Calculated properties

We ran DFT-r2SCAN on P substituting for Ru in RuAl2 (Fddd) (1 in 8) and found that its a-axis lattice constant is 4.661 Å, its lattice parameter b is 8.030 Å, its unit cell dimension c is 8.960 Å, its doped-site bond distance d_avg, averaged over the 10 nearest neighbours is 2.667 Å and its change in cell volume per atom is 1.666 %.
We ran r2SCAN+SOC on substitutional lead on the silicon site (Pb_Si) (next to 4 C) in tetragonal Sn2Si3C2Ge3 (I-4m2, tetragonal) (substituted fraction x = 1/15) and found that its DOS within ~0.4 eV of EF is 0.145 states/eV per atom.
When Cu substituting for Pd in MgPdNiIn (F-43m) (12.5% Cu) is calculated with BLYP, the DOS within ~0.4 eV of EF is 0.514 states/eV per atom.
We ran DFT-PBEsol on rhombohedral Hg3MgS3Se (R3m, rhombohedral) (remark: without LO-TO splitting) and found that its highest-frequency Γ mode without LO–TO splitting is 338 cm-1.
We ran DFT-HSE06 on substitutional cadmium on the mercury site (Cd_Hg) (next to 2 Se and 2 Te) in monoclinic Zn4Hg2SeTe5 (Cm, monoclinic) (substituted fraction x = 1/6) and found that its computed largest eigenvalue gap in the neighborhood of the Fermi level is 1.212 eV and its computed HOMO-LUMO energy gap ΔEHL is 1.212 eV.
We ran N12 on a tetragonal Al3Fe2Mn(1 0 1) slab (P4/mmm, tetragonal) (5.4 Å thick) and found that its WF is 4.0 eV.
We ran DFT-HSE06 on an orthorhombic PdSc(0 1 0) slab (Cmcm, orthorhombic) (9.8 Å thick) and found that its WF is 3.4 eV.
When Al substituting for Si (next to 6 Pd and 3 Zr) in ZrPdSi (P31m) (1 in 9) is calculated with DFT-HSE06, the DOS within ~0.4 eV of EF is 0.368 states/eV per atom.
When substitutional gallium on the boron site (Ga_B) in trigonal Mg2B (P-3m1, trigonal) (substituted fraction x = 1/18) is calculated with DFT-PBEsol, the DOS within ~0.4 eV of EF is 0.321 states/eV per atom.
When rhombohedral InSbTe2 (R3m, rhombohedral) is calculated with DFT-r2SCAN, the V/N is 34 Å³ per atom.
We ran r2SCAN+SOC on HfAuIn (P-6m2) (remark: doubtful) and found that its DOS within ~0.4 eV of EF is 0.443 states/eV per atom.
We ran DFT-r2SCAN on a hexagonal NiPtCo4(11-20) slab (P6/mmm, hexagonal) (4.0 Å thick) and found that its net spin moment is 1.5 μB per atom.
We ran DFT-r2SCAN on orthorhombic NbY3O7 (C2221, orthorhombic) and found that its electron band mass is 1.17 m0.
When a neutral phosphorus monovacancy (V_P) (site 2 of 3) in orthorhombic In7NP6 (Imm2, orthorhombic) (28-atom supercell, referenced to the pure elements) is calculated with vdW-DF-C09 (remark: doubtful: it includes the strain energy of another functional's geometry), the defect formation energy is 2.0 eV.
We ran DFT-PBEsol on BaRhPd2Ga4 (R-3m) (remark: without LO-TO splitting) and found that its highest-frequency Γ mode without LO–TO splitting is 199 cm-1.
When orthorhombic Mo8W3Nb (Cmmm, orthorhombic) is calculated with BEEF-vdW, the DOS within ~0.4 eV of EF is 0.582 states/eV per atom.
We ran DFT-HSE06 on a neutral tellurium antisite on the molybdenum site (Te_Mo) (site 2 of 3) in trigonal Mo3TaSe7Te (P3m1, trigonal) (36-site supercell) and found that its DOS within ~0.4 eV of EF is 0.222 states/eV per atom.
When a neutral Cd vacancy in Cd4Al6O12Te (I-43m) (46-atom cell) is calculated with DFT-PBEsol, the total magnetic moment per cell is 0.000 Bohr magnetons and the max. atomic spin moment ms is 0.514 Bohr magnetons.
We ran DFT-r2SCAN on monoclinic CaSb7Te6 (Cm, monoclinic) (middle one of the dopant pairs) (remark: doubtful) and found that its binding energy Eb of the defect pair (negative for attraction) is 2.011 eV.
When Se substituting for O (3-fold site) in Ba3WO6 (C2/m) (1 in 24) is calculated with DFT-HSE06 (remark: doubtful: it includes the strain energy of another functional's geometry), the ΔE_sub is 2.4 eV.
We ran DFT-HSE06 on substitutional zinc on the platinum site (Zn_Pt) in cubic Cu4PtLa (F-43m, cubic) (substituted fraction x = 1/4) and found that its DOS within ~0.4 eV of EF is 0.383 states/eV per atom.
We ran DFT-r2SCAN on a hexagonal Bi3Au3Ba(0001) slab (P63/m, hexagonal) (4.8 Å thick) (remark: doubtful: it includes the strain energy of another functional's geometry) and found that its γ_surf is 0.5 J m-2.
We ran DFT-HSE06 on substitutional gadolinium on the titanium site (Gd_Ti) (6-fold site) in ε-TiO (substituted fraction x = 1/18) and found that its DOS within ~0.4 eV of EF is 0.092 states/eV per atom, its spin polarization near EF is 1.02 %, its total magnetic moment per cell is 6.928 Bohr magnetons and its max. atomic spin moment ms is 6.922 Bohr magnetons.
We ran DFT-PBEsol on tetragonal Al2Ru3Mo (P4/mmm, tetragonal) and found that its lowest zone-center optical phonon frequency (negative if imaginary) is 120.7 cm-1.